Simulation summary

TaTiC2 in Pmmn / r²SCAN / longest distance from Ta to its first shell of neighbours: 2.229 Å
Al8WTaTi2 in Imm2, under uniaxial strain of +1.5% in the [100] direction / GGA-PBEsol / longest distance from Ta to its first shell of neighbours: 3.097 Å / mean transverse strain: -0.431 %